Computed values

Formula, Symmetry, Case, Theory, Remark, Result
Zr2MoAu, P4/mmm, "(110) surface, 7.2 Å film", r²SCAN, -, mean NN distance 2.820 angstrom; extent of the slab's atomic coordinates along the surface normal 4.739 angstrom; shortest interatomic distance 2.738 angstrom
Ba2MgAs2, "Ibam, orthorhombic", "C at the As position, 1 in 12", HSE06, "doubtful: differences from other cells or methods may come from unequal k-meshes, smearings or other settings", highest spin moment of any atom 0.334 Bohr magnetons